Computed values

Formula	Case	Method	Remark	Energy measured from the phase-separated perovskites 0.75 KTaO₃ + 0.25 KNbO₃ [meV per formula unit]
perovskite cell of 8 KTaO₃ units with 2 of its tantalum atoms replaced by niobium	single SQS, relaxed to zero stress	HSE06 on r2SCAN+rVV10 geometries	not checked against measurements	9.1